Calculated properties

Formula; Space group; Case; Theory; Remark; Result; measured
Al3NbN4; P6_3/mmc; (10-12) surface; r2SCAN; -; surface energy 2.48 J/m2; -
Ba3Pb2O3; Cmcm; -; r2SCAN+rVV10; -; "density 7.75 g/cm³; energy above competing phases 26 meV/atom; cohesive energy 4.78 eV/atom; states at Fermi level 0.15 per eV per atom"; -
Ir2HfIn; I4/mmm; -; r2SCAN; -; formation energy -0.76 eV/atom; -
B3AsO6; Cc; -; r2SCAN; -; bulk modulus 12 GPa; -
VRu3Ir3; P63/m; (21-31) surface; r2SCAN; -; work function 5.02 eV; -
CoTiTa3O10; P4_2nm; -; r2SCAN; -; net magnetic moment 0.00 μB/atom; -
Ba3Rh2O9; R-3c; -; r2SCAN; -; "shear modulus 35 GPa; Young's modulus 93 GPa"; -
Hf3Ti3In2B; P-62m; -; PBEsol; -; formation energy -0.26 eV/atom; -
KMo3Se3; P63/m; (31-40) surface; r2SCAN+rVV10; -; surface energy 0.37 J/m2; -
Ca36N11HTe18; C2; -; HSEsol; -; computed band gap 0.87 eV; -
KAlTeSe; C2/c; (001) surface, against: water; r2SCAN+rVV10; -; "semilocal ionisation energy 5.24 eV; semilocal electron affinity 2.23 eV"; -
LiInSe2; Fd-3m; -; r2SCAN; -; "density 5.37 g/cm³; energy above competing phases 66 meV/atom; cohesive energy 3.24 eV/atom"; LiInSe2 (orthorhombic, Pna21): density = 4.47 g/cm³
Ni7CuGe2Si2; Pm; (210) surface, slab: large; r2SCAN; -; adsorption energy of H by r2SCAN -0.65 eV; -
NaAlSnP2; R3m; -; r2SCAN+rVV10; -; "density 3.28 g/cm³; energy above competing phases 21 meV/atom; cohesive energy 3.59 eV/atom"; -
Hf2C; Fd-3m; -; r2SCAN; -; "shear modulus 78 GPa; Young's modulus 201 GPa"; -
Ni4CuGa3; Im-3m; (211) surface, no spin; r2SCAN; -; work function 4.77 eV; -
Pd4Cu5Zn; R3m; -; r2SCAN; -; net magnetic moment 0.00 μB/atom; -
Ba2Zn2As2O; P-4m2; -; r2SCAN+rVV10; -; volume 23.2 Å³/atom; -
Y6MoSb2; P-62m; -; r2SCAN; -; "shear modulus 38 GPa; Young's modulus 94 GPa"; -
Cu2MoO4; C2/c; -; r2SCAN+U; -; bulk modulus 64 GPa; -
HfV2O6; C2/m; -; HSE06; the magnetic order is undecided; "magnetisation 0.19 T; lead of parallel spins over the best other order -0.6 meV per magnetic atom"; -
CsTbTeCl2; P4/mbm; (100) surface; r2SCAN+rVV10; 4f levels left out; "semilocal electron affinity 3.37 eV; semilocal ionisation energy 5.27 eV"; -
BeAl2SnN4; Pmc2_1; -; r2SCAN; -; net magnetic moment 0.00 μB/atom; -
Li2VF6; P2/m; -; r2SCAN+rVV10; -; formation energy -3.19 eV/atom; -
WSi; P4/nmm; (110) surface, slab: large; RPBE; -; "adsorption energy of C by RPBE 1.48 eV; adsorption energy of O by RPBE -0.72 eV; adsorption energy of C less that of O by RPBE 2.20 eV"; -
Al5SbAs4; I-4; neutral V_{Al} defect; r2SCAN+rVV10; -; change of the net moment by a vacancy 0.00 μB; -
KNaInAlF6; F-43m; (110) surface; band alignment in G0W0 (on r2SCAN's bands); -; "ionisation energy by G0W0 at the most stable face 7.20 eV; electron affinity by G0W0 at the most stable face -0.04 eV"; -
CrMnFeAl3Si3; C2/m; H_{i} defect; r2SCAN; -; "volume that one added H atom takes up 3.9 Å³; change of the cell's net moment with one H atom added 1 μB"; -
Zr3InC2Bi; P2/m; -; r2SCAN; -; "shear modulus 55 GPa; Young's modulus 142 GPa"; -
cubic double perovskite Sr2AlTaO6; -; -; G0W0 with spin-orbit coupling; -; computed band gap 5.87 eV; -
SmTa26C27; Fm-3m; -; r2SCAN; -; "density 14.12 g/cm³; states at Fermi level 0.295 per eV per atom"; -
RbPt2Ge2; Fmmm; -; r2SCAN; -; "density 8.32 g/cm³; energy above competing phases 15 meV/atom; cohesive energy 4.47 eV/atom; states at Fermi level 0.23 per eV per atom"; -